(110)-oriented PdHf2 surface (space group I4/mmm, tetragonal), 11.5-Å-thick slab | GGA-PBEsol | E_vac − EF 3.96 eV
Cd2ZnS3 (space group Cmc21), neutral Cd-on-Zn antisite, 24-atom cell | DFT-LDA | calculated max. energy gap near EF 1.155 eV | calculated highest occupied to lowest unoccupied eigenvalue gap 1.155 eV
(100)-oriented Lu4S5O surface (space group C2, monoclinic), 14.7-Å-thick slab | r²SCAN | valence band maximum below the vacuum level 5.83 eV
PtSnS2Se2 (space group P2/m, monoclinic) | GLLB-SC | calculated min. direct gap 0.905 eV
Li2TaNbO6 (space group R3), neutral Nb-on-Ta antisite, 40-atom cell, from the pure elements | GGA-PBEsol (remark: doubtful: it includes the strain energy of another functional's geometry) | defect formation enthalpy ΔHf 0.77 eV
TaTiSi4 (space group P21/m, monoclinic) | DFT-LDA | volume per atom 14.1 Å³/atom
MoW3S7Se (space group P3m1, trigonal), neutral Se interstitial (Se_{i}), 48-atom cell, chemical potentials of the pure elements | PBE+D3(BJ) | defect formation enthalpy ΔHf 2.77 eV
(11-20)-oriented GaInNAs surface (space group R3m, rhombohedral), 7.4-Å-thick slab | GGA-PBE | electron affinity χ 4.38 eV
elemental sulfur (space group Pm-3m, cubic) | GGA-PBEsol | average DOS within approximately ±0.4 eV of the Fermi level 0.452 states/eV per atom
TiTaGe2 (space group Amm2), (010) surface, 6.0 Å film | r²SCAN | E_vac − EF 3.83 eV
MoWTe4, two-dimensional structure | HSE06@PBE | calculated electronic band gap 1.61 eV
MgGa3 (space group P63/mmc), Cd substituting for Mg, 1 in 6 | GGA-PBEsol | average DOS within approximately ±0.4 eV of the Fermi level 0.401 states/eV per atom